orthorhombic intermetallic Zr3Co3Zn2Hg (#38); HISS; calculated bandgap: 0.00 eV
trigonal Ce2S2Te (#164), fixed Lu2S2Te cell; mTASK; total magnetic moment per atom: 0.40 μB/atom
tetragonal NbO2PSr (#123); MACE-MPA-0 (machine-learned potential); bulk elastic modulus: 117 GPa
tetragonal LuMoO4 (lutetium molybdenum oxide) (#141); HISS; largest local magnetic moment (spin contribution): 0.452 μ_B